First-principles data

- HfTi$_{2}$VO$_{8}$ in Immm: r²SCAN a 5.999 angstrom, b lattice parameter 6.550 angstrom, cell length c 6.595 angstrom, ρ$_{calc}$ 5.808 g/cm^3, mean nearest-neighbour (NN) spacing 1.942 angstrom, shortest nearest-neighbor distance 1.902 angstrom
- Sc$_{2}$VC$_{2}$ in C2/c, (010) facet, d$_{slab}$ = 19.3 Å: AM05 calculated energy gap 0.00 eV
- La4Zr3ScBi2Sb2 in C2: r²SCAN ρ$_{calc}$ 7.309 g/cm^3, mean nearest-neighbour (NN) spacing 3.152 angstrom, a 6.343 angstrom, b lattice parameter 17.35 angstrom, cell length c 6.342 angstrom, conventional unit-cell parameter β 90.16 °
- CoAu2AgIn in P3m1, (11-20) surface, 6.5 Å film: HISS (remark: doubtful: it includes the strain energy of another functional's geometry) specific surface energy 0.85 J/m²
- Ni$_{6}$InPdSn$_{3}$Sb in Pmm2: r²SCAN formation energy -0.17 eV atom⁻¹
- SrPtAuSn2, (100) film, about 9 Å thick (on the ordered crystal's own axes), with Ge for the outermost Sn: r²SCAN (remark: doubtful) density of electronic states g(E) within roughly 0.2 eV on either side of the Fermi level 0.526 states/eV per atom
- Mg$_{6}$ZrSc$_{7}$ in Amm2: r²SCAN ρ$_{calc}$ 2.767 g/cm^3, mean nearest-neighbour (NN) spacing 3.170 angstrom, a 4.580 angstrom, b lattice parameter 4.580 angstrom, cell length c 31.57 angstrom, average distance between Zr and its 12 nearest neighbours 3.204 angstrom
- La$_{3}$Rh$_{2}$In$_{3}$ in C2/m, (010) facet, d$_{slab}$ = 4.8 Å: PBEsol specific surface energy 1.13 J/m²
- GaAlSeS in P-3m1, sheet, 1 layer: HISS (remark: doubtful) EA 3.32 eV
- Pt$_{3}$NiAl$_{4}$ in P4/mmm: r²SCAN density of electronic states g(E) within roughly 0.4 eV on either side of the Fermi level 0.367 states/eV per atom
- GaAl$_{3}$N$_{3}$As in P3m1, (11$\bar{2}$0) facet, d$_{slab}$ = 4.9 Å: HSE03+SOC (remark: doubtful: it includes the strain energy of another functional's geometry) specific surface energy 0.95 J/m²
- TiTaAl$_{4}$ in Cmcm, (010) facet, d$_{slab}$ = 6.1 Å: r²SCAN work function 4.24 eV
- Ti4GeN3 in P63/mmc, Sn substituting for Ge, 25% Sn: r²SCAN density of electronic states g(E) within roughly 0.4 eV on either side of the Fermi level 0.460 states/eV per atom
- β-cristobalite silicon(IV) oxide in I$\bar{4}$2d: mBJ median optical transition energy E$_{med}$ 17.50 eV
- Fe$_{2}$Ga$_{3}$ in P$\bar{3}$m1, (0001) facet, d$_{slab}$ = 19.5 Å: HSEsol density of electronic states g(E) within roughly 0.2 eV on either side of the Fermi level 0.285 states/eV per atom, spin polarization near E$_{F}$ -17.31 %, maximum site-projected spin moment 3.032 μ_B
- NiCu3 in I4/mmm, Co substituting for Ni, 1 in 8: PBEsol density of electronic states g(E) within roughly 0.4 eV on either side of the Fermi level 0.686 states/eV per atom, spin polarization near E$_{F}$ -13.45 %, maximum site-projected spin moment 1.348 μ_B
- Tl$_{2}$ZrS$_{3}$ in P2$_{1}$/m, Ti$_\text{Zr}$ defect, substituted fraction x = 1/4: r2SCAN+rVV10+SOC calculated largest energy gap near the Fermi level 0.733 eV, calculated electronic gap between occupied and empty levels 0.733 eV
- RhNaK2F6 in Fm-3m, no. 225, (110) surface, d_slab = 8.9 Å: HSE06 VBM depth below vacuum 6.68 eV
- In$_{3}$Ga$_{5}$TeSe$_{7}$ in P3m1, Hg$_\text{Ga}$ defect (site 3 of 5), substituted fraction x = 1/15: HSE06+D3(BJ) (remark: doubtful: it includes the strain energy of another functional's geometry) substitution energy E$_{sub}$ 1.03 eV
- In$_{4}$Ga$_{2}$PAs$_{5}$ in Pmm2, V$_\text{As}$[0] defect (site 5 of 5), supercell size: 24 atoms, reference: pure elements: r²SCAN (remark: doubtful: it includes the strain energy of another functional's geometry) energy of formation 2.71 eV
- Y$_{5}$GeTe$_{4}$ in I4/m, (001) facet, d$_{slab}$ = 12.0 Å: r²SCAN specific surface energy 0.48 J/m²
- MnSeF in P3m1: rVV10 (remark: without LO-TO splitting) highest phonon wavenumber at q = 0 (without LO–TO splitting) 294 cm-1
- Sc$_{8}$S$_{4}$AsSe$_{7}$ in C2, closely spaced impurity pair: LDA (remark: doubtful: it includes the strain energy of another functional's geometry) energy change ΔE on forming the pair from isolated defects -0.913 eV
- Ti2NbB4 in Immm, neutral Nb vacancy, 35-atom cell: r2SCAN+rVV10 density of electronic states g(E) within roughly 0.4 eV on either side of the Fermi level 0.367 states/eV per atom
- HfNbSn$_{2}$S$_{8}$ in P3m1, Bi$_\text{Sn}$ defect (site 2 of 2), substituted fraction x = 1/6: PET-OMat-S (machine-learned potential) (remark: doubtful: it includes the strain energy of another functional's geometry) substitution energy E$_{sub}$ 1.36 eV
- SrPb$_{2}$F$_{6}$ in Immm, (001) facet, d$_{slab}$ = 12.4 Å: r2SCAN+rVV10 VBM depth below vacuum 6.47 eV
- Ba2MoO4 in I4/mmm: CHGNet 0.3.0 (machine-learned potential) volume 16.8 Å^3/atom
- SnGe in P63/mmc, (0001) surface, 7.1 Å film, hydrogen-capped: HSE06 calculated energy gap 0.67 eV
- MgPt6Bi in P4/mmm: r²SCAN density of electronic states g(E) within roughly 0.4 eV on either side of the Fermi level 0.505 states/eV per atom
- Au$_{9}$Sn in C2/m, (010) facet, d$_{slab}$ = 8.3 Å: r²SCAN density of electronic states g(E) within roughly 0.2 eV on either side of the Fermi level 0.322 states/eV per atom
- ThCr2Si2-type SrCo$_{2}$Si$_{2}$, Si$_\text{Co}$[0] defect, supercell size: 25 atoms, reference: pure elements: optB86b-vdW (remark: doubtful: it includes the strain energy of another functional's geometry) energy of formation 1.40 eV
- MgRh$_{2}$ in Fd$\bar{3}$m, Ba$_\text{Mg}$ defect, substituted fraction x = 1/8: PBEsol (remark: doubtful) substitution energy E$_{sub}$ 1.03 eV